Calculated properties

Q: What does TM give for cubic Cd3GeN in Pm-3m, No. 221?
A: The density of states within about 0.2 eV of the Fermi level is 0.488 states/eV per atom.

Q: What does GGA-PBEsol give for triclinic Be2O3S3ScW in P1, No. 1 (remark: doubtful: a missing or small moment may come from starting with too little spin, or none)?
A: The density of states within about 0.2 eV of the Fermi level is 0.460 states/eV per atom.

Q: What does GGA-PBEsol give for tetragonal CaNiC (calcium nickel carbide) in P42/mmc, No. 131 (on the lattice of CaNiN)?
A: The density of states within about 0.2 eV of the Fermi level is 0.406 states/eV per atom and the largest spin moment on one atom is 0.000 μB.

Task: estimate the LDA result for A15 AlV3 (+1.5% uniaxial strain along [110], other dimensions held).
Answer: density of states within about 0.2 eV of the Fermi level 1.829 states/eV per atom and largest spin moment on one atom 0.000 μB

Task: estimate the rSCAN result for cubic Ag-Ga compound Ag3Ga in Pm-3m, No. 221 (-0.8% biaxial strain in the (111) plane).
Answer: density of states within about 0.2 eV of the Fermi level 0.300 states/eV per atom and mean Fermi velocity 11.93 10⁵ m/s

Q: What does HSE06 give for Ti3Ir2NiAl3 in P-62m (+4.5% biaxial strain in the (0001) plane)?
A: The density of states within about 0.2 eV of the Fermi level is 0.181 states/eV per atom, the energy relative to the unstrained cell is 64.87 meV/atom and the mean in-plane stress, positive in tension is 14.60 GPa.

Q: What does GGA-PBEsol give for tetragonal Ba2PtCuN (barium platinum copper nitride) in P4/mmm, No. 123?
A: The density of states within about 0.2 eV of the Fermi level is 0.394 states/eV per atom, the shear modulus (Hill average) is 30.75 GPa, the Young's modulus (Hill average) is 79.49 GPa, the elastic constant C11 is 96.86 GPa, the elastic constant C12 is 22.83 GPa and the elastic constant C13 is 33.29 GPa.

Q: What does r²SCAN give for hexagonal Ca2GeHg2Si in P-6m2, No. 187?
A: The density of states within about 0.2 eV of the Fermi level is 0.215 states/eV per atom, the shear modulus (Hill average) is 32.35 GPa, the Young's modulus (Hill average) is 80.71 GPa, the elastic constant C11 is 130.9 GPa, the elastic constant C12 is 52.44 GPa and the elastic constant C13 is 25.80 GPa.

Task: estimate the rVV10 result for trigonal SSe3SnTa in P3m1, No. 156 (+1.5% shear strain between [11-20] and [1-100]).
Answer: density of states within about 0.2 eV of the Fermi level 0.417 states/eV per atom, energy relative to the unstrained cell 0.721 meV/atom and shear stress 0.626 GPa

Q: What does HISS give for orthorhombic Hf-Pt compound HfPt in Cmcm, No. 63 (on the lattice of TiPt)?
A: The density of states within about 0.2 eV of the Fermi level is 0.352 states/eV per atom and the mean Fermi velocity is 4.312 10⁵ m/s.

Task: estimate the BEEF-vdW result for HfWS2Te2 in P3m1.
Answer: density of states within about 0.2 eV of the Fermi level 0.379 states/eV per atom

Q: What does r²SCAN give for hexagonal Y2Zn2Te (yttrium zinc telluride) in P-6m2, No. 187?
A: The density of states within about 0.2 eV of the Fermi level is 0.550 states/eV per atom, the Drude plasma energy (mean over directions) is 2.759 eV, the Drude plasma energy (in the basal plane) is 3.084 eV, the resistivity times mean free path, ρλ (mean over directions) is 24.37 10⁻¹⁶ Ω m², the resistivity times mean free path, ρλ (in the basal plane) is 20.13 10⁻¹⁶ Ω m² and the resistivity times mean free path, ρλ (along c) is 42.10 10⁻¹⁶ Ω m².

Task: estimate the HSE03 result for TiNi2Al3 in P-3m1 (on the lattice of CoNi2Al3).
Answer: density of states within about 0.2 eV of the Fermi level 0.397 states/eV per atom

Task: estimate the BEEF-vdW result for monoclinic HfSe2TaTe2 in P2/m, No. 10.
Answer: density of states within about 0.2 eV of the Fermi level 0.489 states/eV per atom

Q: What does WC give for orthorhombic Mn-Pt compound MnPt5 in Cmmm, No. 65?
A: The density of states within about 0.2 eV of the Fermi level is 1.079 states/eV per atom, the spin polarisation near the Fermi level is 21.04 % and the largest spin moment on one atom is 3.640 μB.

Q: What does MS2 give for NbMo7 in I4/mmm?
A: The density of states within about 0.2 eV of the Fermi level is 0.557 states/eV per atom.

Task: estimate the r2SCAN+SOC result for trigonal Ge2H6Ni in P-3m1, No. 164.
Answer: density of states within about 0.2 eV of the Fermi level 0.241 states/eV per atom

Task: estimate the mBEEF result for hexagonal LaPtP (lanthanum platinum phosphide) in P-6m2, No. 187.
Answer: density of states within about 0.2 eV of the Fermi level 0.402 states/eV per atom and mean Fermi velocity 3.042 10⁵ m/s

Q: What does GGA-PBEsol give for Nb2V3Al in R-3m (+1.2% biaxial strain in the (11-20) plane)?
A: The density of states within about 0.2 eV of the Fermi level is 1.014 states/eV per atom, the energy relative to the unstrained cell is 3.454 meV/atom and the mean in-plane stress, positive in tension is 3.003 GPa.

Q: What does GGA-PBEsol give for hexagonal Zr3PdAl3Ge2 (zirconium palladium aluminum germanide) in P-62m, No. 189?
A: The density of states within about 0.2 eV of the Fermi level is 0.706 states/eV per atom, the shear modulus (Hill average) is 50.34 GPa, the Young's modulus (Hill average) is 134.1 GPa, the elastic constant C11 is 171.7 GPa, the elastic constant C12 is 104.6 GPa and the elastic constant C13 is 112.1 GPa.

Q: What does r²SCAN give for LaYCo in Immm (at 8 GPa) (remark: doubtful: the average over energy may be far from the value at the Fermi level itself, and can even change the other way)?
A: The density of states within about 0.2 eV of the Fermi level is 0.815 states/eV per atom.

Q: What does GGA-PBEsol give for tetragonal MgRh2NiC (magnesium rhodium nickel carbide) in P4/mmm, No. 123 (-0.8% biaxial strain in the (110) plane)?
A: The density of states within about 0.2 eV of the Fermi level is 0.271 states/eV per atom, the energy relative to the unstrained cell is 1.788 meV/atom and the mean in-plane stress, positive in tension is -2.990 GPa.

Q: What does LDA give for Zr3N2 in R-3m (+1.2% uniaxial strain along [1-100])?
A: The density of states within about 0.2 eV of the Fermi level is 0.522 states/eV per atom.

Task: estimate the HSE06 result for tetragonal Ta-Pd compound TaPd in P4/mmm, No. 123.
Answer: density of states within about 0.2 eV of the Fermi level 0.557 states/eV per atom, mean Fermi velocity 6.612 10⁵ m/s, shear modulus (Hill average) 75.59 GPa, Young's modulus (Hill average) 203.7 GPa, elastic constant C11 398.5 GPa and elastic constant C12 116.9 GPa